crystal; space group; case; method; remark; result; experimental value
WZ indium phosphide; -; vanadium on the In site; r²SCAN+rVV10 with HSE06 band edges; -; "(+1/0) donor level above the valence band 0.07 eV; (+1/0) donor level below the conduction band 1.41 eV"; "InP (F-43m): defect level above the valence band 0.21 eV (for V, donor, V4+/V3+, p-type, DLTS); InP (phase not stated): defect level above the valence band 0.21 eV (for V, 4 K, donor, isolated substitutional, DLTS and photoionization)"
trigonal CaTiTeO₆; P312; O vacancy; DD-RSH-CAM; further charges may be stable; "(+2/0) transition level above the valence band 3.46 eV; (+2/0) transition level below the conduction band 2.55 eV"; -
Bi25GaO39; P1; Sn on Bi's site, site 1a at 0.25 0.07 0.58; DD-RSH-CAM; -; "(+1/−1) transition level above the valence band 2.40 eV; (+1/−1) transition level below the conduction band 1.65 eV"; -
tetragonal CaCuN; P4₂/mmc; interstitial H; DD-RSH-CAM; -; "(+1/−1) transition level above the valence band 1.52 eV; (+1/−1) transition level below the conduction band 0.37 eV"; -
rhombohedral YZnPO; R3̄m; Y antisite on the Zn site; HSE06; further charges may be stable; "(+1/−1) transition level above the valence band 1.64 eV; (+1/−1) transition level below the conduction band 0.40 eV"; -
tetragonal aluminum tantalate; I4₁md; O vacancy, site 8b at 0 0.2 0.25; DD-RSH-CAM; further charges may be stable; "(+2/+1) double donor level above the valence band 4.19 eV; (+2/+1) double donor level below the conduction band 1.36 eV; (+1/0) donor level above the valence band 4.97 eV; (+1/0) donor level below the conduction band 0.58 eV"; -
orthorhombic YSi₃N₅; P2₁2₁2₁; Zr on the Y site; r²SCAN with HSE06 band edges; -; "(−2/−3) triple acceptor level above the valence band 4.76 eV; (−2/−3) triple acceptor level below the conduction band 0.38 eV"; -
wurtzite zinc selenide; P6₃mc; As on the Se site; r²SCAN with HSE06 band edges; further charges may be stable; "(0/−1) acceptor level above the valence band 0.70 eV; (0/−1) acceptor level below the conduction band 1.75 eV"; ZnSe (F-43m): defect level above the valence band 0.7 eV (for As, acceptor, Se site), defect level above the valence band 105 meV, or 0.105 eV (for As, acceptor, Se site, approximate)
CdBeTe2; I-42d; Cd on Te's site; r²SCAN+rVV10 with HSE06 band edges; -; "(+2/+1) double donor level above the valence band 0.90 eV; (+2/+1) double donor level below the conduction band 1.84 eV; (+1/0) donor level above the valence band 1.11 eV; (+1/0) donor level below the conduction band 1.63 eV; (0/−1) acceptor level above the valence band 1.73 eV; (0/−1) acceptor level below the conduction band 1.01 eV"; -
monoclinic Lu₆Ge₄O₁₇; P2/c; interstitial H; r²SCAN with HSE06 band edges; -; "(+1/−1) transition level above the valence band 3.69 eV; (+1/−1) transition level below the conduction band 1.69 eV"; -
kotoite (magnesium orthoborate); -; O vacancy, site 8h at 0.2 0.7 0.36; DD-RSH-CAM; -; "(+2/0) transition level above the valence band 5.68 eV; (+2/0) transition level below the conduction band 4.02 eV; (0/−1) acceptor level above the valence band 8.13 eV; (0/−1) acceptor level below the conduction band 1.57 eV; (−1/−2) double acceptor level above the valence band 8.21 eV; (−1/−2) double acceptor level below the conduction band 1.49 eV"; -
wurtzite zinc oxide; -; Ir on the Zn site; r²SCAN with HSE06 band edges; further charges may be stable; "(+3/+2) triple donor level above the valence band 0.70 eV; (+3/+2) triple donor level below the conduction band 1.83 eV; (+2/+1) double donor level below the conduction band 0.68 eV"; -
cubic ordered Ga₀.₈₇₅Al₀.₁₂₅As; F4̄3m; O on the As site, site 16e at 0.38 0.38 0.38; HSE06; -; "(+1/0) donor level above the valence band 0.77 eV; (+1/0) donor level below the conduction band 0.69 eV; (0/−1) acceptor level above the valence band 0.90 eV; (0/−1) acceptor level below the conduction band 0.56 eV"; -
CrVO4-type InPO4; Cmcm; N on O's site, site 8g at 0.24 0.47 0.25; HSE06; -; "(0/−1) acceptor level above the valence band 2.27 eV; (0/−1) acceptor level below the conduction band 2.20 eV"; -
tetragonal ordered Mg₀.₂₅Hg₀.₂₅Zn₀.₅Se; I4̄2m; Li on the Mg site; r²SCAN+rVV10 with HSE06 band edges; -; "(+1/−1) transition level above the valence band 0.26 eV; (+1/−1) transition level below the conduction band 1.72 eV"; -
zinc-blende AlAs; F-43m; C on As's site next to a vacancy of Al; HSE06; C_As–v_Al can rearrange into a lower defect; "(−1/−2) double acceptor level above the valence band 0.97 eV; (−1/−2) double acceptor level below the conduction band 1.12 eV; (−2/−3) triple acceptor level above the valence band 1.31 eV; (−2/−3) triple acceptor level below the conduction band 0.78 eV"; -